Calculated properties

[DFT (r2SCAN)] amorphous InGaZnO₄ with a low mass density of 5.24 g cm⁻³, O atom (bonded to 2 In and 1 Ga; 3.82 Å from the defect) at an O vacancy holding one H (charge -1; as H on metal; the missing O was bonded to 2 In and 2 Zn; nearest metals In at 1.5 Å, In at 2.1 Å, Zn at 2.5 Å, Zn at 2.6 Å and Ga at 3.9 Å) (remark: such values missed their lab check; a learned potential made the glass; metals trap two of the electrons, and in HSE06 such forms are almost never as stable as charge +1): quadrupole coupling C_Q of ¹⁷O = 4.72 MHz, field-gradient asymmetry η = 0.83
[DFT (PBEsol)] NH₂-terminated α-cristobalite SiO₂(101) (4.9 NH₂/nm²), band of the Si-N stretch of NH bonded to Hf and Si (mixed with the motion of the slab's own bonds; bend of NH bonded to Hf and Si; one mode per cell) at the reacting site after the step N-H* + Hf(NEtMe)4 → N-Hf(NEtMe)3* + HNEtMe, 1.6 nm² surface cell (remark: not checked against measurements; one of several forms of this termination; the product may have lower forms): infrared intensity (per cell, field normal to the surface) = 130 km/mol